Simulation summary

Compound	Case	Theory	Work function [eV]
Zr4GaSi	(101) film, about 8 Å thick (on the ordered crystal's own axes), with Cd for the outermost Ga	optPBE-vdW	3.84